First-principles data

crystal; system; method; remark; standard Gibbs energy change at 25 °C [kJ/mol]
aqueous conversion of [CoCl4(H2O)2]⁻ (octahedral, singlet) to [CoCl4]⁻ (tetrahedral, quintet); water gained or lost referenced to the liquid; r2SCAN-D4/SMD//B3LYP-D4 with no outer waters; "not checked against measurements; a closed shell was kept, though an open one is lower; a structure keeps a stray imaginary mode"; -49.6
the aqueous conversion of [BF2(OH)(H2O)] (tetrahedral, singlet) to [BF2(OH)] (trigonal planar, singlet); balanced by liquid water; PBE0-D3(BJ)/SMD//B3LYP-D4 with no outer waters; not checked against measurements; 5.7
aqueous conversion of [Ce(HO2)2(H2O)5]⁺ (distorted tricapped trigonal prismatic, doublet, ligand bound by 2 O and 2 OH, protonated at coordinated O ×2) to [Ce(HO2)2(H2O)4]⁺ (square antiprismatic, doublet, ligand bound by 2 O and 2 OH, protonated at coordinated O ×2); "balanced by liquid water; ligand, in any protonation state: peroxide"; r2SCAN-D4/SMD//B3LYP-D4 with no outer waters; "not checked against measurements; Ce's f orbital was held fixed, which can move it by several kJ/mol"; -10.0
the aqueous conversion of [Bi(NH3)5(H2O)2]³⁺ (distorted pentagonal bipyramidal, singlet) to [Bi(NH3)5(H2O)]³⁺ (octahedral, singlet); balanced by liquid water; r2SCAN-D4/SMD//B3LYP-D4 with no outer waters; not checked against measurements; -3.7